Calculated properties

When one additional N atom incorporated in an amorphous Ru<sub>72</sub>B<sub>28</sub> matrix (ensemble average over cells) is calculated with r²SCAN on a learned potential's geometries (remark: a learned potential made the glass; too high, as those sites weren't relaxed in DFT), the median relative site energy vs. the most stable site, other sites only is 1.64 eV.
We ran r²SCAN on a learned potential's geometries on an extra F atom in amorphous Ta75Si25 (mean over cells) (remark: a learned potential made the glass; too high, as those sites weren't relaxed in DFT) and found that its median relative site energy vs. the most stable site, other sites only is 1.54 eV.